{"compound": "Cu₆CrO₈", "space_group": "Pm3̄", "system": "T/K = 300", "method": "r²SCAN+U", "50% thermal conductivity accumulation frequency at 100 nm grain size [cm-1]": 88, "90% thermal conductivity accumulation frequency at 100 nm grain size [cm-1]": 221}
{"compound": "Gd₂W₄O₁₅", "space_group": "P2₁/c", "system": "T/K = 300", "method": "r²SCAN", "90% thermal conductivity accumulation frequency at 100 nm grain size [cm-1]": 161}
{"compound": "SnSbO₄", "space_group": "Cmmm", "system": "T/K = 300", "method": "r²SCAN", "50% thermal conductivity accumulation frequency at 100 nm grain size [cm-1]": 109, "90% thermal conductivity accumulation frequency at 100 nm grain size [cm-1]": 350}
{"compound": "CdSO₄·H₂O", "space_group": "P2₁/c", "system": "T/K = 300", "method": "r²SCAN", "90% thermal conductivity accumulation frequency at 100 nm grain size [cm-1]": 117}
{"compound": "CaMnP₄O₁₂", "space_group": "C2/c", "system": "T/K = 300", "method": "r²SCAN+U", "90% thermal conductivity accumulation frequency at 100 nm grain size [cm-1]": 268}
{"compound": "BaSi2O5", "space_group": "C2/c", "system": "at 300 K", "method": "r²SCAN", "50% thermal conductivity accumulation frequency at 100 nm grain size [cm-1]": 159}
{"compound": "Y₂Mo₃O₁₂ (yttrium molybdate)", "space_group": "Pba2", "system": "T/K = 300", "method": "r²SCAN", "90% thermal conductivity accumulation frequency at 100 nm grain size [cm-1]": 236}
{"compound": "Ba2BN2F", "space_group": "Pnma", "system": "at 300 K", "method": "r²SCAN", "50% thermal conductivity accumulation frequency at 100 nm grain size [cm-1]": 44}